PET-MAD-S 1.6 (machine-learned potential) run on LiAg [No. 194], (101̄0) face, d_slab = 7.6 Å finished: γ_surf = 0.75 J/m2
SevenNet-0 (machine-learned potential) run on CdZn₃O₄ [No. 156], neutral Va_O (site 2 of 4), supercell size: 32 atoms, reference: pure elements finished: formation energy = 4.27 eV
EAM (force field) run on hcp Mg [P63/mmc], (10-10) surface, 16.5 Å film finished: γ_surf = 0.38 J/m2; vs experimental value: Mg (P63/mmc): mean surface energy = 0.79 J/m²
DFT-PBE run on WMoO6 [Pmn21], sheet, 2 layers finished: EA = 7.49 eV